Calculated properties

CaFe$_{2}$Al$_{3}$ [Cmcm, orthorhombic]; r²SCAN; states at the Fermi level per eV per atom of its element (Ca 3d) 0.27; states at the Fermi level per eV per atom of its element (Fe 3d) 0.71; states at the Fermi level per eV per atom of its element (Al 3p) 0.21